Calculated properties

DFT-r2SCAN run on tetragonal Np(P2S6)2 in I41/a finished: specific heat capacity at constant volume c_V (T = 298 K) = 0.477 J/(g K)
DFT-r2SCAN run on orthorhombic PtGeS in Pca21, T = 600 K finished: κ_L,a = 11 W/m-K, κ_L along b = 8.9 W/m-K, κ_lat (c axis) = 12 W/m-K